Calculated properties

Q: What does r2SCAN ΔSCF on r2SCAN+rVV10 geometries give for a Ta atom (bonded to 5 Cl, and to Co and 3 Si of the surface) of intact adsorbed TaCl5 on pristine CoSi2(111) terminated by a complete Si–Co–Si triple layer (coverage 0.91 per nm²) (remark: not checked against measurements; at best metastable, as a reacted form is lower; less sure for a transition metal in a compound)?
A: The ΔE_B(Ta 4f7/2) relative to Ta bound to 5 Cl in TaCl5(g), with the adsorbate-free work function φ added to the Fermi-referenced E_B is -3.77 eV, the initial-state Ta 4f7/2 binding energy shift (vs. Ta bound to 5 Cl in gaseous TaCl5, work function of the adsorbate-free surface added) is -0.61 eV and the core-hole relaxation component of the tantalum 4f7/2 binding energy shift relative to Ta bonded to 5 Cl in an isolated TaCl5 molecule, vacuum-aligned by adding the work function of the adsorbate-free slab is -3.16 eV.

Q: What does ωB97X-D3(BJ) give for gaseous NEtMe⁻ (singlet, anion of: ethylmethylaminyl radical)?
A: The least positive Hirshfeld partial charge among the CH3 groups is -0.23 e, the most positive CH3 group charge (Hirshfeld) is -0.13 e, the Hirshfeld fragment charge q(CH2) is -0.16 e and the q_Hirshfeld(N) is -0.48 e.

Task: estimate the r2SCAN+rVV10 result for layered hexagonal (held flat) AlN with B on 8.33% of the cation sites (clamped to the wurtzite phase's (0001) plane at +1% biaxial strain, one quasi-random Al44B4N48 cell) (remark: the same calculation in HSE06 missed its lab check).
Answer: calculated band gap (counting any defect levels) 4.05 eV

Task: estimate the ωB97M-V//r2SCAN+rVV10 result for tetrakis(dimethylamido)hafnium adsorbed on a full inhibitor layer of butylamine (bound by BuNH2 → C4H11N*; 1.7 per nm²) on amorphous Si3N4 with 4.3 NH2 and 4.3 NH per nm² (1.16 nm² cell) (remark: not checked against measurements; one patch of a glass that a learned potential made; the reference layer relaxed to a lower form; the slab has a lower form).
Answer: adsorption energy of the intact molecule, negative when bound -1.45 eV

Task: estimate the RPBE ΔSCF on r2SCAN+rVV10 geometries result for a Mo atom (bonded to H and 5 Cl, and to Ti of the surface) of intact adsorbed MoCl5 on (111) face of TiN with a full O adlayer, one-third H-capped, occupying the positions of the missing next N layer (coverage 1.08 per nm²) (remark: its lab check passed, but had no case like this; an idealized termination; may be in another magnetic state; its calibration, in a metal, may not carry over; a bond of the surface opens; less sure for a transition metal in a compound).
Answer: Mo 3d5/2 core-level binding energy relative to E_F (calibrated against one experimental peak) 228.03 eV

Q: What does r2SCAN give for an O vacancy holding one H in amorphous In-Ga oxide (In:Ga = 1:5) (charge 0, with H bonded to Ga at 1.69 Å, Ga at 1.82 Å, and 2.65 Å from the nearest O) (remark: a learned potential made the glass)?
A: The Bader atomic charge of H is -0.49 e.

Q: What does transition-state theory on HSE06-D3(BJ)//r2SCAN+rVV10 give for the reaction AsH3(g) → AsH2* + H* (dissociative adsorption) at the two atoms of one dimer (bare Si and bare Si) on clean 2×1 surface of pseudomorphic Si0.5Ge0.5(001) with the Si in-plane lattice parameter (in-plane strain −2.0%) (2.36 nm² cell) (remark: r2SCAN+rVV10 missed its lab check on barriers; one random arrangement of the alloy)?
A: The log10 of the reaction rate per free site in s⁻¹ from the gas at 1 Torr and 800 °C is 4.4, the log10 of the reaction rate per free site in s⁻¹ from the gas at 1 Torr and 1000 °C is 4.1, the log10(k/s⁻¹) from the adsorbed state at 400 °C is 6.8, the log10(k/s⁻¹) from the adsorbed state at 600 °C is 8.1, the log10(k/s⁻¹) from the adsorbed state at 800 °C is 9.0 and the log10(k/s⁻¹) from the adsorbed state at 1000 °C is 9.5.

Q: What does r2SCAN give for an In atom (neighbours O at 2.04, 2.08, 2.19 and 2.20 Å; nearest metal Zn at 3.01 Å; 1.9 Å from the defect) with the most spin in its sphere at an O vacancy (charge +1; the missing O was bonded to 4 In; nearest metals In at 1.9 Å, In at 2.2 Å, In at 2.3 Å, In at 2.4 Å and Ga at 3.4 Å) in amorphous In-Ga-Zn-O (In:Ga:Zn = 3:1:2) (remark: a learned potential made the glass; it may ionize in a larger cell)?
A: The s-projected atomic spin population (PAW sphere) is 0.086 electrons, the p-projected spin density integrated over the atomic PAW sphere is 0.070 electrons and the l = 2 spin population in the atom's PAW augmentation sphere is 0.008 electrons.

Q: What does CCSD(T)//PBE0-D3(BJ) give for the gas-phase reaction MoCl5(hmds) → MoCl5 + hmds (hmds: bis(trimethylsilyl)amido) (remark: not checked against measurements)?
A: The bond-breaking enthalpy at 298 K is 170.3 kJ mol⁻¹.

Q: What does r2SCAN+rVV10 give for Si2Cl6 adsorbed on amorphous InGaZnO4 with 6.9 OH per nm² (coverage 0.86 per nm², intact) (remark: one small patch, and a learned potential made the glass; the surface is metastable, as it has a lower form; at best metastable, as a reacted form is lower in r2SCAN+rVV10; a bond of the surface opens)?
A: The shortest Cl-In bond length between adsorbate and surface is 2.79 Å, the shortest Cl-Zn bond length between adsorbate and surface is 2.56 Å, the shortest Si-O bond length between adsorbate and surface is 1.74 Å, the minimum H-bond length, surface O-H···Cl (H···acceptor distance) is 2.30 Å, the largest change in Si-Cl bond length on adsorption is 0.290 Å and the maximum change in Si–Si bond length upon adsorption is 0.074 Å.

Task: estimate the r2SCAN+rVV10//rev-vdW-DF2 result for CHC* dissociation to C2* + H* on the CoSi(100) surface exposing both Co and Si (remark: the same calculation in rev-vdW-DF2 missed its lab check; the slab's lower magnetic state isn't used).
Answer: activation energy (E_a) relative to the adsorbed reactant state 0.72 eV

Q: What does ωB97X-D3(BJ) give for gaseous InCl(OEt) (name: chloro(ethoxo)indium)?
A: The r(In-Cl) is 2.344 Å, the r(In-O) is 2.000 Å and the angle Cl-In-O is 114 degrees.

Task: estimate the HSE06 result for hafnium-site copper (Cu_Hf) in HfZrO4 [Pc] (polar orthorhombic phase, Hf and Zr in alternate (001) planes, charge +2, spin 3/2, about C1 symmetry, nucleus: O with 2 Hf at 2.09 to 2.14 Å, 1 O at 2.19 Å and 1 Zr at 2.19 Å, 5.66 Å from the atom with the most spin) (remark: a lower, rearranged state exists).
Answer: smallest-magnitude principal value of the ¹⁷O hyperfine tensor -0.13 MHz, ¹⁷O HFC principal value A_ii (second largest in magnitude) -0.34 MHz, largest-magnitude principal value of the ¹⁷O hyperfine tensor -58.5 MHz and core-polarization contribution to the ¹⁷O isotropic hyperfine coupling constant 16.6 MHz

Q: What does r2SCAN+rVV10 give for lone aluminum adatom on suspended monolayer 1H-WS2 with one W vacancy and its entire first S coordination shell of six atoms also vacant (where it lands) (remark: this method missed its lab check)?
A: The distance from the sheet's mid-plane is 0.00 Å.

Task: estimate the r2SCAN result for the nitrogen–indium complex (N_O–In_Hf) in monoclinic HfO2 (charge +4, at a 3-fold site of O, C1 symmetry, atom: the defect's N, with 2 O and 2 Hf as neighbours) (remark: the structure may be metastable in r2SCAN).
Answer: Einstein wavenumber ν̃_E in the stiffest direction with the remaining atoms held fixed 1054 1/cm, Einstein-oscillator wavenumber ν̃_E for one atom vibrating along its second-stiffest axis in an otherwise rigid lattice 963 1/cm and ν̃_E (softest axis, all other atoms fixed) 462 1/cm

Q: What does LC-ωPBE-D3(BJ)/SMD//B3LYP-D4 give for rupture of the In–As bond of In(OH)2(H2O)-AsH2 (a molecular model of InAs) on attack by acetic acid in water (3 further explicit waters, etchant at 1 mol/L, a path on which the metal first binds the new group) (remark: this method missed its lab check; includes the metal's uptake of water; the metal may hold too few waters)?
A: The relative Gibbs energy of the pre-reactive complex (25 °C, separated reactants as zero) is -14.9 kJ mol⁻¹, the relative Gibbs energy of TS1 (In-O formation, 25 °C, separated reactants taken as zero) is -1.8 kJ mol⁻¹, the free energy of intermediate 1 (bond not yet cleaved, new ligand other than water bound to the metal) at 25 °C with respect to the separated reactants is -31.0 kJ mol⁻¹, the Gibbs energy change from the separated reactants to transition state 2 (formation of the In–O bond accompanied by hydrogen transfer) at 25 °C is 43.6 kJ mol⁻¹, the relative Gibbs energy ΔG of INT2 (bond uncleaved, incoming non-water group bound to the metal, 25 °C, separated reactants as zero) is -5.6 kJ mol⁻¹ and the Gibbs energy ΔG of the In–O bond-breaking transition state TS3 at 25 °C referenced to infinitely separated reactants is 22.8 kJ mol⁻¹.

Task: estimate the TASK on r2SCAN geometries result for SiGe (F-43m) with Ga on 3.12% of the Ge sites (7.3×10²⁰ cm⁻³) (ordered alloy, periodic array of neutral dopants, at the undoped r2SCAN lattice, no spin-orbit coupling) (remark: not checked against measurements).
Answer: rms hole–impurity matrix element times supercell volume at momentum transfer 0.57 Å⁻¹, 0.34 eV from the band edge 64 eV Å³

Q: What does PBE0-D3(BJ)/SMD//B3LYP-D4 give for the aqueous cleavage of the Si-N bond of Si(NH2)3-N(SiH3)2 (a cluster model of silicon nitride) by H2O2 (keeping its O-O bond) (3 further explicit waters, etchant at 1 mol/L) (remark: this method missed its lab check)?
A: The relative Gibbs energy of the pre-reactive complex (25 °C, separated reactants as zero) is 4.1 kJ mol⁻¹ and the relative Gibbs energy of the post-reaction complex (25 °C, separated reactants as zero) is -22.8 kJ mol⁻¹.

Q: What does ωB97M-V//PBE0-D3(BJ) give for the gas-phase reaction HfBr → Hf + Br (remark: not checked against measurements; spin-orbit coupling is treated only roughly)?
A: The bond-breaking enthalpy at 298 K is 386.8 kJ mol⁻¹, the reaction Gibbs energy, Δ_rG, at T = 298 K and p = 1 bar is 359 kJ mol⁻¹, the reaction Gibbs energy, Δ_rG, at T = 500 K and p = 1 bar is 340 kJ mol⁻¹ and the reaction Gibbs energy, Δ_rG, at T = 700 K and p = 1 bar is 320 kJ mol⁻¹.

Task: estimate the r2SCAN result for W on Ta's site in B-Ta2O5 [C2/c] (remark: the spin is unsure).
Answer: unpaired-spin count for q = +1 0.0, unpaired-spin count for q = 0 1, unpaired-spin count for q = -1 2, unpaired-spin count for q = -2 3, unpaired-spin count for q = -3 2 and μ_W in the PAW sphere at defect charge state q = 0 0.72 Bohr magnetons

Task: estimate the vdW-DF2 result for H2O2 adsorbed on Ir(111), with a quarter layer of O in fcc hollows (2×2) (coverage 0.98 per nm², intact) (remark: not checked against measurements; at best metastable, as a reacted form is lower in r2SCAN+rVV10).
Answer: adsorption energy E_ads (negative = exothermic) -0.59 eV

Q: What does LAK give for Pt3Sb2 [Ibam] (r2SCAN structure, axes c < a < b)?
A: The (ρ₀λ)_a, constant mean free path is 28.3 ×10⁻¹⁶ Ω m², the b-axis ρ₀λ figure of merit in the constant-mean-free-path approximation is 22.2 ×10⁻¹⁶ Ω m², the resistivity–mean free path product for transport along c, constant-λ approximation is 21.6 ×10⁻¹⁶ Ω m² and the ρ×λ figure of merit (constant mean free path, from the isotropic average of the conductivity tensor) is 23.7 ×10⁻¹⁶ Ω m².

Task: estimate the LDA result for gallium-doped HfO2 in the polar Pca2_1 phase, Ga on 18.8% of cation sites with compensating V_O on 4.69% of O sites (stress-free, one quasi-random Hf26Ga6O61 cell) (remark: not checked against measurements).
Answer: unit-cell edge length a 5.149 Å, cell length b 4.952 Å and cell parameter c 4.992 Å

Task: estimate the PBE0-D3(BJ)/SMD//B3LYP-D4 with no outer waters result for the aqueous conversion of [Sn(HPO4)(OH)4(H2O)]²⁻ (octahedral, singlet, ligand bound by 1 phosphoryl O, protonated at phosphoryl O) to [Sn(HPO4)(OH)4]²⁻ (octahedral, singlet, ligand bound by 2 phosphoryl O, protonated at phosphoryl O) (balanced by liquid water; ligand, in any protonation state: phosphate) (remark: not checked against measurements).
Answer: standard Gibbs energy change at 25 °C 8.1 kJ mol⁻¹

Q: What does transition-state theory on ωB97M-V//r2SCAN+rVV10 give for the reaction O-H* + SnCl4 → O-SnCl3* + HCl on methyl-terminated amorphous SiO2 with residual OH (2.8 Si-CH3 and 1.4 OH per nm²), a model of SiOCH (1.45 nm² cell, gas at 10 Pa) (remark: not checked against measurements; one patch of a glass that a learned potential made; the slab may have a lower form)?
A: The Arrhenius activation energy for desorption of the gaseous product at 250 °C is 0.23 eV and the log10 of the rate coefficient for desorption of the gaseous product in s⁻¹ at 250 °C is 12.3.

Q: What does HSE06 ΔSCF on r2SCAN+rVV10 geometries give for an O atom (in H2O, which has no bond to the surface; bonded to 2 H; accepting an H bond from O) of reacted H2O2 (split into OH (with H from the slab, on Si) and H2O (with no bond to the surface)) on 4H-SiC(0001):H (one H on every first-layer Si) (coverage 1.02 per nm²) (remark: not checked against measurements; other products may be lower)?
A: The O 1s XPS chemical shift vs. O bonded to both H and O in the free H2O2 molecule is -1.63 eV.

Q: What does r2SCAN+rVV10 give for the etch step (*Ge)2(*GeH)GeF + HF(g) + NH3(g) → (*Ge)2GeF2 + *GeH2 + NH3(g) (HF breaking the Ge-Ge dimer bond, with NH3 as the proton's relay) on germanium (100) surface in the 2×1 reconstruction with one hydrogen atom at each end of every dimer (1.28 nm² cell)?
A: The ZPE(TS) − ZPE(adsorbed reactant) is 0.03 eV, the ZPE correction to the transition-state energy relative to the separated reactants is 0.17 eV, the ZPE correction to the coadsorption energy of both molecules before reaction is 0.15 eV and the ΔZPE of reaction (isolated reactants to isolated products) is 0.01 eV.

Q: What does r2SCAN+rVV10 give for the reaction Ru(chd)(CO)3 → Ru(chd)(CO)2* + CO (Ru(chd)(CO)3 = tricarbonyl(1,3-cyclohexadiene)ruthenium) on AlN(0001) with θ(NH2) = 0.75 and θ(NH3) = 0.25 per top-layer Al atom (1.00 nm² cell) (remark: the polar slab has an unscreened field)?
A: The Ru-N distance of the bond formed in the reaction, in the product geometry is 2.34 Å.

Task: estimate the r2SCAN result for a Zn atom (bonded to 3 O; 3.73 Å from the defect) at an O vacancy (charge 0; the missing O was bonded to 4 Zn; nearest metals Zn at 1.4 Å, Zn at 1.9 Å, Zn at 1.9 Å, Ga at 3.3 Å and Zn at 3.5 Å) in amorphous Ga-Zn-O with Ga:Zn = 1:5 (remark: such values missed their lab check; a learned potential made the glass; the sign means little, as η is near 1).
Answer: C_Q (e²qQ/h) of ⁶⁷Zn -45.6 MHz and quadrupolar asymmetry parameter η_Q 0.96

Task: estimate the r2SCAN+rVV10 result for pyrrole adsorbed on bare Si(100), with buckled dimers (p(2×2)) (coverage 0.85 per nm², intact) (remark: some Bader basins are ill defined).
Answer: Bader charge on the adsorbate (net, positive for electron loss) -2.25 e

Task: estimate the TASK on r2SCAN+rVV10 geometries result for a ferroelectric Pca2_1 Hf0.5Zr0.5O2(111) film sandwiched between Ru(0001) electrodes under short-circuit conditions (6 cation planes thick, ordered alloy, hcp Ru strained to fit the film, abrupt single-domain model, polarization counted from cubic fluorite, with 1/2 O removed and 1/2 N added for each outermost cation at its top interface, polarized away from the top interface) (remark: not checked against measurements).
Answer: top-interface n-type SBH change from its stoichiometric value -0.18 eV

Task: estimate the ωB97M-V//ωB97X-D3(BJ) result for the gas-phase dissociation Mo(CF3)F5⁺ (rearranged) → MoF5 + CF3⁺ (remark: not checked against measurements).
Answer: energy of dissociation at 0 K 1.59 eV